cubic diamond (carbon), point defect Sn_C
functional: DFT (r2SCAN)
distance between Sn and its nearest neighbor C in the 0 charge state: 1.87 Å
Sn dopant offset from the lattice site at q = 0: 0.01 Å

zinc-blende silicon carbide, point defect Sn_Si
functional: hybrid DFT (HSE06)
distance between Sn and its nearest neighbor C in the 0 charge state: 2.08 Å
Sn dopant offset from the lattice site at q = 0: 0.00 Å